Ca₂Pd₂Sb(0 1 0) surface [Fdd2, No. 43] by r2SCAN => E_surf 0.80 J/m²
LiGaSnSe₄(1 0 1) surface [I4̄, No. 82] by r2SCAN+rVV10 (remark: may be polar) => E_surf 0.55 J/m²
beta-Rb₂CO₃(1 0 0) surface by r2SCAN => E_surf 0.29 J/m²
Hg₄CdTeSe₄(0 0 1) surface [I4̄m2, No. 119] by r2SCAN+rVV10 => E_surf 0.24 J/m²